DFT results

Crystal	Symmetry	System	Theory	Result
KNaTa2O6	Amm2	-	DFT-PBEsol	shear modulus (Hill average) 118.8 GPa; Young's modulus (Hill average) 298.6 GPa; Poisson's ratio (Hill average) 0.257; longitudinal speed of sound in a polycrystal 7.251 km/s; transverse speed of sound in a polycrystal 4.148 km/s
Ta2Zn	Fmmm	-	MACE-MPA-0 (machine-learned potential)	shear modulus (Hill average) 48.96 GPa; Young's modulus (Hill average) 131.1 GPa; Poisson's ratio (Hill average) 0.339; longitudinal speed of sound in a polycrystal 3.781 km/s; transverse speed of sound in a polycrystal 1.866 km/s; elastic Debye temperature 243.4 K
Ba2Zr2N5	P4/mmm	-	SevenNet-0 (machine-learned potential)	shear modulus (Hill average) 28.00 GPa; Young's modulus (Hill average) 76.59 GPa; elastic constant C11 127.8 GPa; elastic constant C12 108.2 GPa; elastic constant C13 69.25 GPa; elastic constant C33 127.4 GPa
Ta3Ni	Pm-3n	on the lattice of Ta3Ru	DFT-PBEsol	shear modulus (Hill average) 91.12 GPa; Young's modulus (Hill average) 234.7 GPa; elastic constant C11 377.2 GPa; elastic constant C12 87.50 GPa; elastic constant C44 66.20 GPa; largest spin moment on one atom 0.000 μB
LiBa2CuAs2	P-6m2	-	DFT (r2SCAN)	shear modulus (Hill average) 32.98 GPa; Young's modulus (Hill average) 80.10 GPa; elastic constant C11 95.39 GPa; elastic constant C12 23.83 GPa; elastic constant C13 26.06 GPa
Fe3In4	C2/m	-	PET-OMat-S (machine-learned potential)	shear modulus (Hill average) 25.31 GPa; Young's modulus (Hill average) 65.59 GPa; highest zone-centre vibration of the computed cell 242.7 cm⁻¹; Poisson's ratio (Hill average) 0.296; longitudinal speed of sound in a polycrystal 3.386 km/s; transverse speed of sound in a polycrystal 1.823 km/s
Ni3AgCuGa3	Pmm2	-	SevenNet-0 (machine-learned potential)	shear modulus (Hill average) 23.78 GPa; Young's modulus (Hill average) 67.00 GPa; Poisson's ratio (Hill average) 0.409; longitudinal speed of sound in a polycrystal 4.219 km/s; transverse speed of sound in a polycrystal 1.657 km/s; elastic Debye temperature 235.7 K
ZrPd8	I4/mmm	-	EAM (force field)	shear modulus (Hill average) 34.54 GPa; Young's modulus (Hill average) 96.33 GPa; elastic constant C11 215.4 GPa; elastic constant C12 104.7 GPa; elastic constant C13 140.0 GPa; elastic constant C33 172.3 GPa
CuSn2	Fm-3m	on the lattice of IrSn2	DFT (r2SCAN)	shear modulus (Hill average) 13.34 GPa; Young's modulus (Hill average) 37.97 GPa; elastic constant C11 128.1 GPa; elastic constant C12 60.23 GPa; elastic constant C44 6.28 GPa; Poisson's ratio (Hill average) 0.424
TiNb2Cd	P4_2/mmc	-	PET-OMat-S (machine-learned potential)	shear modulus (Hill average) 17.45 GPa; Young's modulus (Hill average) 50.02 GPa; elastic constant C11 187.7 GPa; elastic constant C12 98.62 GPa; elastic constant C13 93.81 GPa; elastic constant C33 180.9 GPa
WMnFeGa	P4222	-	MACE-MPA-0 (machine-learned potential)	shear modulus (Hill average) 75.82 GPa; Young's modulus (Hill average) 198.1 GPa; highest zone-centre vibration of the computed cell 238.5 cm⁻¹; energy relative to the F-43m order 29.04 meV/atom; Poisson's ratio (Hill average) 0.306; longitudinal speed of sound in a polycrystal 4.846 km/s
PtNi2CuCo4	P4mm	-	EAM (force field)	shear modulus (Hill average) 61.95 GPa; Young's modulus (Hill average) 166.0 GPa; elastic constant C11 269.2 GPa; elastic constant C12 97.39 GPa; elastic constant C13 153.5 GPa; elastic constant C33 204.7 GPa
BeHg3S4	P-43m	-	MACE-MPA-0 (machine-learned potential)	shear modulus (Hill average) 22.18 GPa; Young's modulus (Hill average) 58.86 GPa; elastic constant C11 73.77 GPa; elastic constant C12 48.25 GPa; elastic constant C44 32.11 GPa; Poisson's ratio (Hill average) 0.327
V2Co	I4/mcm	-	PET-OMat-S (machine-learned potential)	shear modulus (Hill average) 65.99 GPa; Young's modulus (Hill average) 178.6 GPa; elastic constant C11 275.6 GPa; elastic constant C12 183.1 GPa; elastic constant C13 135.7 GPa; elastic constant C33 368.5 GPa
FePdAs	P4/nmm	-	PET-OMat-S (machine-learned potential)	shear modulus (Hill average) 18.22 GPa; Young's modulus (Hill average) 52.53 GPa; elastic constant C11 204.6 GPa; elastic constant C12 93.12 GPa; elastic constant C13 131.7 GPa; elastic constant C33 267.9 GPa
Pt5Al	Cmmm	-	PET-OMat-S (machine-learned potential)	shear modulus (Hill average) 61.43 GPa; Young's modulus (Hill average) 168.9 GPa; Poisson's ratio (Hill average) 0.375; longitudinal speed of sound in a polycrystal 4.104 km/s; transverse speed of sound in a polycrystal 1.838 km/s; elastic Debye temperature 248.9 K